[r²SCAN+rVV10] antipolar o-Hf0.5Zr0.5O2 (010) film (Pbca, freestanding, 6 cation layers thick), indices based on a 10.0 × 5.2 × 5.1 Å unit cell, layered Hf/Zr ordering, 2 adsorbed H2O per face, 51 Å² surface cell (remark: not checked against measurements; sensitive to the arrangement of H): d_1,2 (cation layers numbered from the higher-E_vac surface) = 2.568 Å, d_2,3 (cation layers numbered from the higher-E_vac surface) = 2.633 Å, d_3,4 (cation layers numbered from the higher-E_vac surface) = 2.615 Å, d_4,5 (cation layers numbered from the higher-E_vac surface) = 2.631 Å, d_5,6 (cation layers numbered from the higher-E_vac surface) = 2.579 Å
[PBEsol (partly with r²SCAN force constants) + T-matrix and Boltzmann transport] InP (indium phosphide), phosphorus-site boron (B_P), q = -2, defect density 1×10²⁰ cm⁻³, without phonon-carrier scattering (remark: the same calculation in r2SCAN missed its lab check on dopants that give free carriers): ⟨τph-def⁻¹⟩ at 0.5 THz (mass difference only) = 0.0018 ns⁻¹, ⟨τph-def⁻¹⟩ at 1 THz (mass difference only) = 0.037 ns⁻¹, ⟨τph-def⁻¹⟩ at 1.5 THz (mass difference only) = 0.36 ns⁻¹, ⟨τph-def⁻¹⟩ at 2 THz (mass difference only) = 1.5 ns⁻¹, ⟨τph-def⁻¹⟩ at 3 THz (mass difference only) = 0.22 ns⁻¹
[HSE06 ΔSCF on r²SCAN geometries] amorphous In-Ga-Zn oxide (In:Ga:Zn = 1:3:2), Ga atom (neighbours O at 1.83, 1.89 and 1.92 Å; H at 1.60 Å; nearest metal Zn at 2.81 Å; 1.6 Å from the defect) at an O vacancy holding two H (charge 0; as two H on metals; the missing O was bonded to 1 Ga and 3 Zn; nearest metals Ga at 1.8 Å, Zn at 2.0 Å, Zn at 2.2 Å, Zn at 2.2 Å and Ga at 3.0 Å) (remark: not checked against measurements; a learned potential made the glass): core-electron binding energy shift ΔCEBE of Ga 2p from the Ga mean in the defect-free film = 0.27 eV
[r²SCAN+rVV10] amorphous sp²-BN, reaction B-N + NH3 → B-NH2 + H-N of one molecule with one B-N bond, at a typical 1.5 Å bond making B–N–B angles of 114° and 115°, target B bonded to 3 N, leaving N to 3 B (remark: the glass is a bond-switching model; the highest of 2 saddles): transition-state ΔZPE with respect to the free molecule and the bare glass = 0.06 eV
[r2SCAN] GaAl7N8 [Cm], interstitial Mo, an ordered alloy: d_min(Mo–N), q = +3 = 2.05 Å, d_min(Mo–N), q = +2 = 2.06 Å, d_min(Mo–N), q = +1 = 2.17 Å, d_min(Mo–N), q = 0 = 2.22 Å, d_min(Mo–N), q = -1 = 2.26 Å, d_min(Mo–N), q = -2 = 2.26 Å
[rev-vdW-DF2] NiSi2 [Fm-3m], (310) surface (remark: not checked against measurements): work function = 4.92 eV [experiment: NiSi2 (Fm-3m): work function = 5.03 eV]
[r2SCAN] amorphous In-Ga-Zn oxide (In:Ga:Zn = 10:1:1), O atom (bonded to 4 In; 3.86 Å from the defect) at an O vacancy holding one H (charge +1; as H on metal; the missing O was bonded to 3 In and 1 Zn; nearest metals In at 2.1 Å, In at 2.2 Å, Zn at 2.4 Å, In at 2.8 Å and In at 3.4 Å) (remark: such values missed their lab check; a learned potential made the glass): ¹⁷O quadrupole coupling C_Q (eQV_zz/h) = 1.73 MHz, quadrupolar asymmetry parameter ηQ = 0.41
[r2SCAN] barium-doped ZrO2 in the polar Pca2_1 phase, Ba on 3.12% of cation sites with compensating V_O on 1.56% of O sites, (111)-oriented film at +3% biaxial strain, single Zr31BaO63 special quasirandom structure (remark: not checked against measurements): unit-cell parameter a = 5.381 Å, cell parameter b = 5.141 Å, unit-cell parameter c = 5.170 Å
[r2SCAN] interstitial H in amorphous Ga-Zn-O with an Ga/Zn atomic ratio of 2/1, q = -1, H–Zn = 1.63 and 1.67 Å, nearest O at 2.41 Å from H (remark: a learned potential made the glass; this method's wavenumbers just missed their lab check): ω_max of H (harmonic) = 1733 cm⁻¹, net atomic charge of H from Bader analysis = -0.43 e
[r²SCAN+rVV10] single Ta atom on freestanding 1H-WSe2 monolayer with one Se vacancy in the top Se layer, relaxed adsorption configuration, approached from below (remark: this method missed its lab check): height above the mid-plane of the sheet = -3.59 Å
[ωB97M-V without VV10//ωB97X-D3(BJ)] gaseous Pt(CO)3(PH3), name: tricarbonyl(phosphine)platinum (remark: not checked against measurements): rotationally averaged electronic polarisability in the static limit = 16.6 Å³
[rev-vdW-DF2//r²SCAN+rVV10] HBr adsorbed on silicon (100)-(2×1) with one OH and one H on every dimer, the OH groups lined up on the same side of the row, adsorbed as the whole molecule, 0.85 per square nanometre (remark: not checked against measurements; at best metastable, as a reacted form is lower in r2SCAN+rVV10): Ead (negative values indicate attraction to the surface) = -0.48 eV